First-principles data

4H-SiC [P63mc], Zn on C's site, 4H polytype, hexagonal (h) C site, charge -1, 1 unpaired electron / DFT (r2SCAN) (remark: rough, as its electronic state depends on the k-points) / minimum principal value of the onsite force-constant tensor Φii of the zinc atom: 18.1 eV/Å² / on-site force constant of Zn along the intermediate principal axis: 23.4 eV/Å² / on-site spring constant k_max of zinc in the direction of greatest stiffness: 23.6 eV/Å²